{"formula": "Cu8P", "sg": "Cmcm", "xc": "r²SCAN", "density [g/cm³]": 8.59, "cohesive energy [eV/atom]": 3.82, "states at Fermi level [per eV per atom]": 0.281}